Computed values

RPBE//rev-vdW-DF2 predicts that CHC adsorbed on Rh(111) precovered with 7.9 O per nm² (1.01 nm² cell) (remark: the same calculation in rev-vdW-DF2 missed its lab check on clean surfaces; the layer rearranges into a higher form than its reference, and a lower one may exist; the search may have missed a lower arrangement of the layer) has a formation energy referenced to gas-phase CH<sub>4</sub> and H<sub>2</sub> of 4.63 eV and a change in adsorption energy relative to the clean surface (positive = weaker binding) of 1.42 eV.
HSE06 on r2SCAN+rVV10 geometries predicts that a 5-layer stack of BN in Ab Bc Cb Ac Ca stacking (sites labeled bottom to top, uppercase for anions and lowercase for cations) (remark: not checked against measurements) has an atom-averaged electrostatic potential of layer 2 minus that of layer 1 (counting from the bottom) of 132.1 mV, an atom-averaged electrostatic potential of layer 3 minus that of layer 2 (counting from the bottom) of 0.9 mV, an atom-averaged electrostatic potential of layer 4 minus that of layer 3 (counting from the bottom) of -115.9 mV and an atom-averaged electrostatic potential of layer 5 minus that of layer 4 (counting from the bottom) of -22.4 mV.
B2GP-PLYP-D3(BJ)//ωB97X-D3(BJ) predicts that the gas-phase dissociation NbF4Cl → NbF3Cl + F (remark: not checked against measurements) has a bond dissociation energy D_0 of 5.13 eV.
ωB97X-D3(BJ) predicts that gaseous ZnCl2(PH3)⁺ (doublet, in loosely held pieces, cation of: dichloro(phosphine)zinc) (remark: DFT may falsely share the charge between the ion's pieces) has a zero-point energy E<sub>ZP</sub> of 0.783 eV, a min. harmonic vib. freq. of 32 1/cm and a largest harmonic wavenumber of 2586 1/cm.
transition-state theory on RPBE//r2SCAN+rVV10 predicts that the reaction GeH4(g) + H* → GeH3* + H2(g) (exchange with a surface group; the molecule's H atom bonds to the surface group's H atom, and the rest of the molecule stays on the surface) at a surface N adatom on H-passivated GaN(0001) (2×2) surface with N adatoms (cell cross-section 1.05 nm² parallel to the surface) (remark: not checked against measurements) has a log10 of the gas-surface reaction rate in s⁻¹ per free site at a reactant gas pressure of 1 Torr and 700 °C of -7.5, a log10 of the gas-surface reaction rate in s⁻¹ per free site at a reactant gas pressure of 1 Torr and 900 °C of -5.7 and a log10 of the gas-surface reaction rate in s⁻¹ per free site at a reactant gas pressure of 1 Torr and 1100 °C of -4.3.
CCSD(T)//ωB97X-D3(BJ) predicts that the electron-induced dipolar dissociation of gaseous W(OH)<sub>2</sub> into W(OH)⁺ and OH⁻ (remark: not checked against measurements; a ground state's spin is unsure) has a 0 K thermochemical threshold energy of 11.00 eV.
r2SCAN+SOC gives Ru2B3 (space group P63/mmc) (r2SCAN structure) a G/A (ballistic) across (0001) of 0.338 ×10¹⁵ S/m², a G/A (ballistic) across (10-10) of 0.506 ×10¹⁵ S/m², a G/A (ballistic) across (11-20) of 0.537 ×10¹⁵ S/m² and a G/A (ballistic) across (10-11) of 0.517 ×10¹⁵ S/m².
B2GP-PLYP-D3(BJ)//ωB97X-D3(BJ) gives the gas-phase ion-pair formation e⁻ + BMe3(OH2) → BMe2(OH2)⁺ + CH3⁻ + e⁻ (remark: not checked against measurements) a 0 K thermochemical threshold energy of 8.78 eV.
r2SCAN-D4/SMD//B3LYP-D4 with 12 explicit outer waters gives the formation of [Ti(H<sub>3</sub>SiO<sub>4</sub>)(OH)(H<sub>2</sub>O)<sub>4</sub>]²⁺ from [TiO(H<sub>2</sub>O)<sub>5</sub>]²⁺ and H<sub>4</sub>SiO<sub>4</sub> in aqueous solution with release of H<sub>2</sub>O (ligand, in any protonation state: silicate) (remark: not checked against measurements, and ωB97M-V/SMD's mean absolute error on binding constants is 1.8 log units) a decimal logarithm of the equilibrium constant K at 25 °C of 3.4.
CCSD(T)//ωB97X-D3(BJ) predicts that the electron-attachment-induced cleavage of vapor-phase CrOF into neutral CrF and the atomic oxygen anion (remark: not checked against measurements; some of this molecule's thresholds have a large triples correction) has a 0 K thermochemical threshold energy of 3.98 eV.
r2SCAN+SOC + Boltzmann transport with a constant mean free path predicts that In<sub>2</sub>Ca<sub>2</sub>SrGe (space group Cmcm) (r2SCAN-relaxed structure, a < b < c) (remark: the same calculation in r2SCAN missed its lab check; so anisotropic that a polycrystal's value can lie far from the mean) has a 1/(e·abs(mean R<sub>H</sub>)) at 295 K of 0.420 ×10²² cm⁻³ and a μ<sub>Hall</sub>/ℓ (T = 295 K, MFP ℓ in nm) of 4.34 cm² V⁻¹ s⁻¹.
ωB97M-V//ωB97X-D3(BJ) predicts that the gas-phase dissociation GaOCl⁻ → GaCl⁻ + O (remark: not checked against measurements) has a dissociation energy D_0 of 4.54 eV.
DFT-LDA gives Hf<sub>0.5</sub>Zr<sub>0.5</sub>O<sub>2</sub>:Sc (Pca2₁, 6.25% cation-site substitution, 1.56% of O sites vacant for charge balance) ((001) film, equibiaxial strain 0%, one SQS realization (Hf<sub>15</sub>Zr<sub>15</sub>Sc<sub>2</sub>O<sub>63</sub>), lowest unconstrained path found for polarization switching in 32 f.u.) (remark: not checked against measurements; the path passes a structure below both polar states) a barrier height for polarization switching of 32.6 meV per formula unit.
optB86b-vdW gives a bilayer of WSSe (S-W-Se from the bottom) on WSe2 in AbA AbA stacking (sites lettered from the bottom, anions in capitals, strained to a common lattice) (remark: not checked against measurements) an out-of-plane potential difference (top minus bottom, in vacuum) of 670.4 mV.
r2SCAN on r2SCAN+rVV10 geometries gives a substrate-free ZrO<sub>2</sub> film with a thickness of 8 cation layers, cut parallel to the (101) plane of the polar Pca21 crystal (in-plane lattice biaxially strained by -3%, c is the polar axis, negative face decorated with H⁺ and positive face with OH⁻, each at 1 per 35 Å²) (remark: not checked against measurements) a surface energy σ (mean of both faces, relative to the equally strained crystal and free H2O at 0 K) of 1.08 J m-2, an energy relative to the bulk monoclinic (P21/c) phase without strain and free H2O at 0 K of 432.7 meV per cation and a total energy of the uncleaved crystal at matching strain relative to that of undeformed monoclinic bulk (space group P21/c) of 137.6 meV per cation.
ωB97X-D3(BJ) gives the gas-phase reaction Al(CH3CH(CH3)O)(CH3)2 + Si(OH)3(Si(OH)3) → Al(Si(OH)3)(CH3)2 + Si(OH)3(OCH(CH3)2) (second reactant: a molecular model of an oxygen vacancy, which is an Si-Si bond; surface modeled: silica) (remark: another of the model's groups binds in the highest saddle, which may lie too low) a relative entropy ΔS of the singlet TS in step 1 of 2 at 298 K and 1 bar (separated reactants as zero) of -249.6 J/(mol K) and a zero-point correction to the barrier measured from the separated reactants for step 1 of 2 on the singlet pathway of 12.2 kJ mol⁻¹.
RPBE predicts that Ag substituting for Al at the Σ5 (310)[001] symmetric tilt grain boundary in CsCl-type RuAl (1.18 solute atoms per nm²) (remark: not checked against measurements) has an E<sub>seg</sub> at the most stable site vs. the same site type in bulk RuAl (negative if bound) of -1.62 eV.
ωB97M-V//ωB97X-D3(BJ) gives the gas-phase dissociation Sn(SiMe3)Cl3⁻ → SnCl3⁻ + SiMe3 (remark: not checked against measurements) a dissociation energy D_0 of 0.66 eV.
DD-r2SCAN gives the P<sub>S</sub> defect in cubic zinc sulfide (lowest-energy configuration for each charge state) (remark: not checked against measurements) a lowest principal elastic dipole moment at charge 0 (positive sign: defect expands the lattice) of -1.1 eV, a middle principal value of the elastic dipole tensor P<sub>ij</sub> at q = 0 (positive = expands the crystal) of 3.1 eV and a largest eigenvalue of the defect force-dipole tensor at charge 0 (positive when the defect expands the lattice) of 3.1 eV.
ωB97M-V//ωB97X-D3(BJ) gives the gas-phase oxidative addition WCp2 + CH3OH → WH(CH3O)Cp2 (remark: this method missed its lab check on activation energies; strong spin-orbit coupling is left out) a Δ‡H at 298 K (singlet PES, referenced to separated reactants) of 24.1 kJ mol⁻¹.
HSE06 hybrid DFT predicts that Mn on Ga's site in InGaZnO4 (space group P2/m) (Ga and Zn ordered in rows, charge +2, spin 1, about Cs symmetry, nucleus: Zn with 4 O at 1.95 to 2.12 Å, 3.38 Å from the atom with the most spin, mean of 2 alike) (remark: the isotropic part lacks core polarization) has a smallest-magnitude principal value of the ⁶⁷Zn hyperfine tensor of 2.27 MHz, an intermediate-magnitude principal value of the ⁶⁷Zn hyperfine tensor of 2.86 MHz and a ⁶⁷Zn HFC tensor eigenvalue of greatest magnitude of 3.15 MHz.
CCSD(T)//PBE0-D3(BJ) gives the gas-phase reaction Ti(MeCp)F3 → Ti(MeCp)F2 + F a BDE at 298 K of 521.9 kJ mol⁻¹.
HSE06-D3(BJ) on r2SCAN+rVV10 geometries gives one He atom on free-standing monolayer h-BN with a four-atom hole (one N and its three neighbours) whose 6 rim atoms each carry one H (remark: r2SCAN+rVV10 missed its lab check on the few such cases measured) an energy of the physisorbed state relative to the separated adsorbate and surface of -0.028 eV.
DD-PBE0 on r2SCAN geometries gives an additional silver atom in the amorphous As<sub>2</sub>Se<sub>3</sub> matrix (charge state 0, ground-state site in each structural model, averaged over models) (remark: not checked against measurements; a learned potential made the glass; charge or spin leaves the guest in some cells; the guest binds to a flaw of the glass in some cells) a solution energy relative to a free silver atom of -2.11 eV.
PBEsol + defect scattering theory gives the Ru<sub>Al</sub> defect in scandium trialuminide (space group Pm-3m) (remark: not checked against measurements) a specific residual resistivity (dilute limit) of 28.5 μΩ cm per at.%.
optB88-vdW//rev-vdW-DF2 predicts that the reaction CH3N(C)CH2CCH* → CH3N(C)CH2C* + CH* on Ni(111) (remark: the same calculation in rev-vdW-DF2 missed its lab check) has an activation energy from the adsorbed reactant of 1.18 eV.
r2SCAN+rVV10 predicts that a free-standing (111) film of 5 cation layers cut from polar orthorhombic (Pca21) HfO2 (polar axis c, 1×2 cell, with 3 × (F⁻ added on the positive face and O replaced by F on the negative face) per 90 Å² cell) (remark: not checked against measurements; the k-mesh can miss a band edge) has an ionisation energy E<sub>I</sub> on the P+ side of 7.07 eV, an IE of the P⁻ face of 6.35 eV, an electron affinity (positive polarization face) of 2.80 eV, a depth of the conduction band minimum below the vacuum level of the negative polar face of 2.08 eV and a theoretical electronic band gap (counting any surface states) of 4.27 eV.
DFT (PBEsol) gives polar orthorhombic (Pca21) ZrO2 with Mg on 6.25% of the cation sites and compensating vacancies on 3.12% of the O sites ((001) film at 0% biaxial strain, one quasi-random Zr30Mg2O62 cell) (remark: not checked against measurements) a theoretical electronic band gap (counting any defect levels) of 3.71 eV.
HSE06 + Boltzmann transport with a constant mean free path predicts that skutterudite Ru<sub>4</sub>LaP<sub>12</sub> (at the r2SCAN equilibrium geometry) (remark: not checked against measurements) has a transverse orbital magnetoresistance Δρ/ρ at Bλ = 100 T nm (averaged over three axes) of 0.65 %, a transverse orbital magnetoresistance Δρ/ρ at Bλ = 1000 T nm (averaged over three axes) of 23 %, a longitudinal orbital MR (three-axis average, field × mean free path = 100 T nm) of 0.47 % and a longitudinal orbital MR (three-axis average, field × mean free path = 1000 T nm) of 12 %.
ωB97M-V//ωB97X-D3(BJ) predicts that the gas-phase dissociative ionization e⁻ + Pb(OH)2 → Pb(OH)⁺ + OH + 2 e⁻ (remark: not checked against measurements) has a 0 K thermochemical threshold energy of 10.35 eV.
r2SCAN meta-GGA gives an O vacancy holding one H in amorphous In-Ga oxide (In:Ga = 2:1) (charge 0, with H bonded to Ga at 1.59 Å, In at 2.16 Å, and 2.31 Å from the nearest O) (remark: a learned potential made the glass) a Bader charge of the hydrogen atom of -0.46 e.
HSE06 (relaxed in HSE06) gives interstitial O in amorphous In-Zn oxide (In:Zn = 5:1) (at a site where it rests at charge 0 as a peroxide ion, with O bonded to Zn at 1.95 Å, In at 2.36 Å, and O bonded to Zn at 2.12 Å, In at 2.15 Å, Fermi level at the conduction band minimum, against ½O2) (remark: a learned potential made the glass; not checked against measurements, and a related check on crystals missed; one site in one model) a formation energy of the defect in the 0 charge state of 0.46 eV, a formation energy of the defect in the -1 charge state of 0.61 eV and a formation energy of the defect in the -2 charge state of -0.21 eV.